First-principles data

Compound; Space group; System; Functional; Remark; Result
Sn4GeSi9; Cm; neutral Sn vacancy (site 2 of 4), 42-atom cell, from the pure elements; WC; doubtful: it includes the strain energy of another functional's geometry; defect formation enthalpy ΔHf -0.44 eV
W3Ta2C5; Cm; -; r2SCAN; -; electronic DOS in a window of about ±0.4 eV centered on the Fermi energy 0.482 states/eV per atom
Ni3Co4; P63/m; -; r2SCAN; -; V/N 10.6 Å3/atom
HfNi4Si2; P42/mnm; -; PBEsol; -; electronic DOS in a window of about ±0.4 eV centered on the Fermi energy 0.741 states/eV per atom
La3AgO6; P2/m; (110) surface, 12.7 Å film; PBEsol; -; electron affinity χ 4.39 eV
Ba2OTe; P4/nmm; Sb substituting for Te, 25% Sb; DD-RSH-CAM; -; total magnetic moment per cell 1 Bohr magnetons
MgSc3In; Cmcm; (001) surface, 9.3 Å film; BEEF-vdW; -; E_vac − EF 3.71 eV
SnScY; P4/nmm; -; PBEsol; -; "elastic stiffness coefficient c33 160.4 GPa; elastic stiffness coefficient c44 37.08 GPa; isotropic Poisson ratio (VRH) 0.262; polycrystalline longitudinal sound velocity 4.731 km s⁻¹; transverse wave speed cT in a polycrystalline solid 2.688 km s⁻¹; Debye temperature from elastic constants 302.0 K"
IrCuAl6; P4/mmm; neutral Ir vacancy, 32-atom cell; HISS; -; electronic DOS in a window of about ±0.4 eV centered on the Fermi energy 0.283 states/eV per atom
VCl2I; Amm2; neutral I interstitial, 32-atom cell; r2SCAN+D3(BJ); -; "electronic DOS in a window of about ±0.4 eV centered on the Fermi energy 0.409 states/eV per atom; degree of spin polarisation around EF 93.64 %; total magnetic moment per cell 15 Bohr magnetons; highest spin moment of any atom 1.909 Bohr magnetons"
Al4PbBaO8; Pm; -; SCAN; doubtful; hole effective mass (harmonic mean over directions) 1.700 m0
InZnTi4N2; P-6m2; neutral indium vacancy, periodic cell with 32 atoms; r2SCAN; -; electronic DOS in a window of about ±0.4 eV centered on the Fermi energy 0.548 states/eV per atom
Al2Ti6O (0001); P-3m1; 18.5 Å thick; PBEsol+U; doubtful: it includes the strain energy of another functional's geometry; surface formation energy 2.17 J/m²
ordered In0.25Ga0.75P0.5As0.5; Pmm2; neutral phosphorus vacancy (next to 2 Ga and 2 In), periodic cell with 32 atoms; AM05; doubtful; "total magnetic moment per cell 0.485 Bohr magnetons; highest spin moment of any atom 0.091 Bohr magnetons"
TaTi2Ge6 (001); C222; 6.7 Å thick; PBEsol; -; E_vac − EF 4.21 eV
LuYS3; Cmcm; -; PET-MAD-S 1.6 (machine-learned potential); -; E_f -2.39 eV/atom
ordered AgGaSe1.5Te0.5; C2; germanium at the gallium position, 1 of 8 replaced; r2SCAN; -; "a 12.82 angstrom; unit-cell parameter b 6.065 angstrom; cell length c 6.166 angstrom; average bond length at the dopant site (4 nearest neighbors) 2.583 angstrom; atomic volume change ΔΩ/Ω0 1.019 %"
AlCl3; R-3; free-standing 2D crystal, 2 layers thick; r2SCAN+D3(BJ); -; computed VBM–CBM gap 6.21 eV
InIr2Ti; P4/mmm; -; r2SCAN; -; V/N 15.9 Å3/atom
NiV2Ta; Ama2; -; PET-OMat-S (machine-learned potential); -; bulk modulus K 184 GPa
SrLiP (11-20); P63/mmc; 4.3 Å thick; HSE06; -; computed VBM–CBM gap 1.03 eV
InAgZr2; I4/mmm; lead at the indium position, 1 of 8 replaced; r2SCAN; -; electronic DOS in a window of about ±0.4 eV centered on the Fermi energy 0.904 states/eV per atom
Sc5RhAu4; P4/mmm; -; r2SCAN; -; electronic DOS in a window of about ±0.2 eV centered on the Fermi energy 0.635 states/eV per atom
MgCa2O3; P-3m1; -; rigid-ion Morse (force field); -; V/N 12.2 Å3/atom
Ni7Ag2; P-31m; neutral Ni vacancy (next to 6 Ag and 6 Ni), 27-atom cell, Ni-rich; PBEsol; -; defect formation enthalpy ΔHf 0.64 eV
Zr3As2; -; (001) film, about 10 Å thick; HLE17; -; electronic DOS in a window of about ±0.2 eV centered on the Fermi energy 0.825 states/eV per atom
Sc3Ru2In3; P-62m; Ga substituting for In, 1 in 9; MACE-MPA-0 (machine-learned potential); -; substitution energy E_sub -0.25 eV
MoW5; P4/mmm; -; OFR2; doubtful: it includes the strain energy of another functional's geometry; E_f 0.00 eV/atom
CuNiY; Pmma; -; HSE06; doubtful: it includes the strain energy of another functional's geometry; E_f -0.30 eV/atom
CoIrMn6; P-6m2; neutral cobalt-on-manganese antisite (site 2 of 2), periodic cell with 24 atoms; r2SCAN; -; "average nearest-neighbor outward relaxation at the defect site -0.002 angstrom; greatest distance moved by any host atom 0.022 angstrom"
AgSr2; Pnma; -; r2SCAN+SOC; -; electronic DOS in a window of about ±0.4 eV centered on the Fermi energy 0.768 states/eV per atom
marcasite-type OsTe2; -; -; PBEsol; -; E_f -0.09 eV/atom